DFT results

gas-phase reaction SnCl3(OiPr) → SnCl3 + OiPr
functional: PBE0-D3(BJ)
Sn-O distance to the leaving ligand in the reactant: 1.930 Å
total Wiberg-Mayer bond order to the leaving ligand: 0.76
relaxed force constant of the bond that breaks: 352 N/m
Bader charge on the leaving ligand in the reactant: -0.56 e
electronic dissociation energy to unrelaxed fragments: 309 kJ/mol